Mg4IrCu2, (0001) film, about 14 Å thick (on the ordered crystal's own axes), with Al for the outermost Mg; vdW-DF-cx; mean density of states in a window of roughly ±0.2 eV centred on E$_{F}$: 0.466 states/eV per atom
Sc3Ru2Co (space group Cmmm), (010) surface, 6.6 Å film; BEEF-vdW; mean density of states in a window of roughly ±0.2 eV centred on E$_{F}$: 1.156 states/eV per atom
HfRuSi (space group Pnma), (010) surface, 8.1 Å film; r2SCAN+SOC; mean density of states in a window of roughly ±0.2 eV centred on E$_{F}$: 0.664 states/eV per atom
TaPt$_{2}$Ni(100) slab (space group Pmmn, No. 59), film 4.4 angstroms in thickness; PBEsol (remark: doubtful: the cell's symmetry or starting geometry may have kept it from a lower structure); mean density of states in a window of roughly ±0.2 eV centred on E$_{F}$: 1.183 states/eV per atom
LaSc$_{2}$Al$_{3}$(110) slab (space group P4/mmm, No. 123), film 7.3 angstroms in thickness; mBEEF; mean density of states in a window of roughly ±0.2 eV centred on E$_{F}$: 0.957 states/eV per atom
Sc3As2S (space group Immm), (001) surface, 11.3 Å film; HSE06; mean density of states in a window of roughly ±0.2 eV centred on E$_{F}$: 0.346 states/eV per atom
TiCoNiZn(100) slab (space group I$\bar{4}$m2, No. 119), film 7.7 angstroms in thickness; r2SCAN+rVV10; mean density of states in a window of roughly ±0.2 eV centred on E$_{F}$: 0.744 states/eV per atom
Y$_{2}$PtTe (space group R$\bar{3}$m, No. 166); HISS; mean density of states in a window of roughly ±0.2 eV centred on E$_{F}$: 0.462 states/eV per atom; mean Fermi speed: 3.762 10⁵ m/s
La$_{6}$NSe$_{3}$S$_{2}$(010) slab (space group C2/m, No. 12), film 18.4 angstroms in thickness; WC; mean density of states in a window of roughly ±0.2 eV centred on E$_{F}$: 0.505 states/eV per atom
ZrTi$_{2}$C$_{3}$(110) slab (space group I4/mmm, No. 139), film 6.7 angstroms in thickness; PBEsol; mean density of states in a window of roughly ±0.2 eV centred on E$_{F}$: 0.223 states/eV per atom
Sc$_{2}$Zr$_{2}$Ag(110) slab (space group I4/mmm, No. 139), film 6.7 angstroms in thickness; r2SCAN+D3(BJ); mean density of states in a window of roughly ±0.2 eV centred on E$_{F}$: 1.163 states/eV per atom
V$_{7}$Si(100) slab (space group I4/mmm, No. 139), film 4.2 angstroms in thickness; r2SCAN; mean density of states in a window of roughly ±0.2 eV centred on E$_{F}$: 1.055 states/eV per atom
Sc$_{5}$Sb$_{4}$Se(100) slab (space group Immm, No. 71), film 8.1 angstroms in thickness; r2SCAN; mean density of states in a window of roughly ±0.2 eV centred on E$_{F}$: 0.481 states/eV per atom
SiSn(001) slab (space group I2$_{1}$3, No. 199), d$_{slab}$ = 10.7 Å, hydrogen termination; LDA; mean density of states in a window of roughly ±0.2 eV centred on E$_{F}$: 0.123 states/eV per atom
TaMo$_{2}$(110) slab (space group P4/mmm, No. 123), film 9.0 angstroms in thickness; WC (remark: doubtful); mean density of states in a window of roughly ±0.2 eV centred on E$_{F}$: 0.755 states/eV per atom
Mg2AuAg, (110) film, about 9 Å thick; HSE06; mean density of states in a window of roughly ±0.2 eV centred on E$_{F}$: 0.293 states/eV per atom
BaZnAlSi$_{2}$(100) slab (space group I$\bar{4}$m2, No. 119), film 4.4 angstroms in thickness; MS0; mean density of states in a window of roughly ±0.2 eV centred on E$_{F}$: 0.778 states/eV per atom
VSn$_{2}$ (space group P6$_{2}$22, No. 180); r2SCAN; mean density of states in a window of roughly ±0.2 eV centred on E$_{F}$: 0.240 states/eV per atom; spin polarization ratio near the Fermi energy: -88.64 %; largest atomic spin magnetic moment: 1.248 Bohr magnetons
IrRh8 (space group I4/mmm), (001) surface, 5.7 Å film; HSE06; mean density of states in a window of roughly ±0.2 eV centred on E$_{F}$: 0.941 states/eV per atom
MgHfZn(100) slab (space group P4/nmm, No. 129), film 6.4 angstroms in thickness; optB88-vdW; mean density of states in a window of roughly ±0.2 eV centred on E$_{F}$: 0.761 states/eV per atom
MgIn$_{2}$(001) slab (space group C2/c, No. 15), film 6.9 angstroms in thickness; vdW-DF3-opt2 (remark: doubtful); mean density of states in a window of roughly ±0.2 eV centred on E$_{F}$: 0.614 states/eV per atom
YSc$_{2}$Cu(110) slab (space group Cmcm, No. 63), film 12.7 angstroms in thickness; r2SCAN+rVV10; mean density of states in a window of roughly ±0.2 eV centred on E$_{F}$: 1.120 states/eV per atom
Fe$_{3}$SnGe(10$\bar{1}$1) slab (space group R$\bar{3}$m, No. 166), film 4.2 angstroms in thickness; PBEsol; mean density of states in a window of roughly ±0.2 eV centred on E$_{F}$: 1.046 states/eV per atom; spin polarization ratio near the Fermi energy: -22.84 %; largest atomic spin magnetic moment: 2.367 Bohr magnetons
Ag$_{4}$Al$_{3}$(101) slab (space group I4/mmm, No. 139), film 8.5 angstroms in thickness; PBEsol; mean density of states in a window of roughly ±0.2 eV centred on E$_{F}$: 0.325 states/eV per atom
Zr$_{6}$CO$_{2}$ (space group P$\bar{3}$1m, No. 162); PBEsol; mean density of states in a window of roughly ±0.2 eV centred on E$_{F}$: 0.919 states/eV per atom; Voigt–Reuss–Hill shear modulus: 70.44 GPa; aggregate Young's modulus Y (VRH): 185.8 GPa; elastic stiffness constant C$_{11}$: 281.1 GPa; elastic stiffness constant C$_{12}$: 120.2 GPa; elastic stiffness constant C$_{13}$: 112.1 GPa
Ag$_{2}$AsSe$_{3}$ (space group Imm2, No. 44); rVV10; mean density of states in a window of roughly ±0.2 eV centred on E$_{F}$: 0.476 states/eV per atom
ZrAu$_{2}$Ga (space group Fm$\bar{3}$m, No. 225); r2SCAN (remark: doubtful); mean density of states in a window of roughly ±0.2 eV centred on E$_{F}$: 0.337 states/eV per atom
CaMgLa$_{2}$(110) slab (space group P4mm, No. 99), film 10.4 angstroms in thickness; r2SCAN+SOC; mean density of states in a window of roughly ±0.2 eV centred on E$_{F}$: 1.191 states/eV per atom
ScZr5Ru4 (space group P4/mmm), (110) surface, 9.2 Å film; SG4; mean density of states in a window of roughly ±0.2 eV centred on E$_{F}$: 0.925 states/eV per atom
Ti$_{4}$AgZn, (110)-oriented film, thickness of about 8 Å, with substitution of the outermost Ag by Cu; HSEsol; mean density of states in a window of roughly ±0.2 eV centred on E$_{F}$: 0.435 states/eV per atom; spin polarization ratio near the Fermi energy: 20.96 %; largest atomic spin magnetic moment: 1.165 Bohr magnetons
CaMgY$_{2}$, (110)-oriented film, ~8 Å thick, indexed on the ordered crystal's axes, outermost Ca replaced by Sr; PBEsol; mean density of states in a window of roughly ±0.2 eV centred on E$_{F}$: 1.608 states/eV per atom
La$_{2}$CrAl$_{3}$(10$\bar{1}$0) slab (space group P6$_{3}$/mmc, No. 194), film 9.9 angstroms in thickness; r2SCAN+rVV10; mean density of states in a window of roughly ±0.2 eV centred on E$_{F}$: 0.569 states/eV per atom; spin polarization ratio near the Fermi energy: 15.89 %; largest atomic spin magnetic moment: 3.696 Bohr magnetons